{"compound": "InGaZnO4 (amorphous, low density, 5.24 g/cm³)", "system": "Ga atom (bonded to 4 O at 1.82 to 1.96 Å), non-defective cell, melt-quench realization 3", "method": "HSE06 on r2SCAN geometries", "remark": "such values missed their lab check; a learned potential made the glass", "⁷¹Ga NMR quadrupolar coupling parameter C_Q [MHz]": 23.7}